Computed values

Within SCAN+rVV10, a freestanding sheet of monoclinic AsP3 (space group Pm) (3-layer) (remark: doubtful) is found to have an IP of 5.11 eV.
C on the N site (site 3 of 4) in tetragonal TiHf6N7 (space group I4/mmm) (doped with 7.14% carbon) was studied in DFT (r2SCAN), where its cell parameter a equals 3.184 angstrom, its c lattice constant equals 31.52 angstrom, its average nearest-neighbor distance at the 6-coordinate dopant site equals 2.259 angstrom and its per-atom volume change ΔV/V_0 equals 0.532 %.
Within PET-MAD-S 1.6 (machine-learned potential), a neutral W-on-Nb antisite in orthorhombic MoW4Nb2Ta (space group Pmmm) (vs. pure elements, 32 atoms/cell) is found to have a formation energy E_f of 0.04 eV.
Be substituting for Mg in orthorhombic MgSiN2 (space group Pna21) (1 in 8) was studied in hybrid DFT (HSE06), where its ΔE_sub equals 0.52 eV.
rhombohedral ordered Sn0.25Ge0.75 (space group R-3m) was studied in hybrid DFT (HSE06), where its mean density of states in a window of roughly ±0.4 eV centred on E_F equals 0.043 states/eV per atom.
monoclinic Pb7S3SeTe3 (space group Cm) was studied in DFT (r2SCAN), where its cell parameter a equals 7.650 angstrom, its unit-cell parameter b equals 4.411 angstrom and its c lattice constant equals 25.32 angstrom.
the orthorhombic RhTaGe (0 1 0) surface (space group Pnma) (t_film = 7.7 Å) was studied in TASK, where its vacuum work function equals 4.36 eV.
The neutral P vacancy in cubic V3P (space group Pm-3n) (32-atom host supercell, V-rich regime) was studied in hybrid DFT (HSE06) (remark: doubtful: it includes the strain energy of another functional's geometry), where its formation energy E_f equals 3.59 eV.
Co5Ir7 (space group Cmmm) was studied in PET-OMat-S (machine-learned potential), where its θ_D from the mean sound velocity equals 417.9 K.
Within PET-OMAD-S (machine-learned potential), hexagonal Ag5Pt (space group P-62m) is found to have an arithmetic mean of the Voigt and Reuss shear moduli of 43.07 GPa, an E_Hill of 116.5 GPa, an elastic stiffness constant C11 of 190.9 GPa, an elastic stiffness constant C12 of 112.0 GPa, an elastic stiffness constant C13 of 90.39 GPa and an elastic stiffness constant C33 of 211.9 GPa.
Within r2SCAN+D3(BJ), monoclinic ordered TiSe2.5S0.5 (space group Pm) is found to have an E_f of -1.01 eV atom⁻¹.
Measurements on In2ZnS4 (P63mc) find a = 3.85, c = 24.68 Å (polytype IIb, 300 K). Measurements on In2ZnS4 ((III)a layered polytype, R3m) find a density of 4.38 g/cm³. hexagonal In2ZnS4 (space group P6_3mc) was studied in rev-vdW-DF2, where its cell parameter a equals 3.897 angstrom, its c lattice constant equals 24.62 angstrom, its theoretical density equals 4.340 g/cm^3, its nearest-neighbor distance averaged over all atoms equals 2.459 angstrom and its mean spacing of neighbouring layers equals 12.31 angstrom.
the Cu3Au-type Ir3V (3 1 1) surface (t_film = 5.7 Å) was studied in hybrid DFT (HSE06) (remark: doubtful: it includes the strain energy of another functional's geometry), where its surface formation energy equals 3.66 J/m².
Within r2SCAN+D3(BJ), the monoclinic RbHS (0 1 0) surface (space group P2_1/m) (t_film = 15.1 Å) is found to have an IP of 4.86 eV.
Within r2SCAN-L, a neutral Ge-on-Rh antisite (14-fold site) in Mg2Rh3Ge2 (space group R-3m) (28-atom cell, from the pure elements) (remark: doubtful: it includes the strain energy of another functional's geometry) is found to have a formation energy E_f of 1.97 eV.
Cl substituting for S in Sc2GeS (space group R-3m) (1 in 7) was studied in DFT-PBEsol, where its mean density of states in a window of roughly ±0.4 eV centred on E_F equals 0.327 states/eV per atom.
The neutral Ga vacancy (site 3 of 4) in tetragonal Ga9Zr2Y (space group P4/mmm) (vs. pure elements, 24 atoms/cell) was studied in BEEF-vdW (remark: doubtful: it includes the strain energy of another functional's geometry), where its formation energy E_f equals 0.64 eV.
Within PET-OMat-S (machine-learned potential), cubic FeMn2As (space group F-43m) is found to have an average volume per atom of 11.7 A^3/atom.
A neutral O interstitial defect in tetragonal PdNa2H4 (space group I4/mmm) (vs. pure elements, 28 atoms/cell) was studied in hybrid DFT (HSE06) (remark: doubtful: it includes the strain energy of another functional's geometry), where its formation energy E_f equals -2.47 eV.
A (010)-oriented slab of ordered GaP0.5Sb0.5 (thickness ≈ 7 Å, indexed as {11-20} in the underlying hexagonal cell, Al substituted for the outermost Ga) was studied in DFT-PBEsol (remark: doubtful), where its mean density of states in a window of roughly ±0.2 eV centred on E_F equals 0.401 states/eV per atom.
The neutral W vacancy in cubic Fe4MnW (space group F-43m) (vs. pure elements, 24 atoms/cell) was studied in SevenNet-0 (machine-learned potential), where its formation energy E_f equals 2.92 eV.
Within hybrid DFT (HSE06), tetragonal Zn6S2Se3Te (space group P-4m2) is found to have a calculated maximum gap around the Fermi energy of 2.034 eV and a calculated energy of the lowest unoccupied state relative to the highest occupied state of 2.034 eV.
Within DFT (r2SCAN), the tetragonal AlHf8 (1 0 0) surface (space group I4/mmm) (t_film = 9.4 Å) is found to have a surface formation energy of 2.11 J/m².
Within optB88-vdW, the (11-20) surface of Ga4AlP3As2 (space group R3m) (3.9 Å film) is found to have an IP of 5.74 eV.